Calculated properties

Compound; System; Theory; Remark; ΔE_removal at the most favorable site found, with any ligands drawn from the surface [eV]
initially bare Cu(110), after adsorbing 2.8 Br per nm²; removal of one surface atom as Cu(g), 0.72 nm² cell; rev-vdW-DF2//r2SCAN+rVV10; "not checked against measurements; an upper bound"; 3.84
H-terminated Si(111) (one H per top Si atom) with 2.6 HF per nm² adsorbed; removal of one surface atom as SiF3(g), 1.15 nm^2 surface supercell; r2SCAN+rVV10; "not checked against measurements; a rebuilt layer, which a real surface needn't reach; an upper bound"; 3.08
initially bare Al(111), after adsorbing 1.2 S per nm²; removal of one surface atom as Al(g), 0.83 nm² cell; RPBE//r2SCAN+rVV10; "not checked against measurements; an upper bound"; 3.80
Si₀.₅Ge₀.₅(100)-(2×1) with one Cl per dimer atom, after substituting F for 0.8 Cl per nm²; removal of one surface atom as SiF(g), 1.23 nm^2 surface supercell; rev-vdW-DF2//r2SCAN+rVV10; "not checked against measurements; an upper bound; one random arrangement of the alloy"; 4.89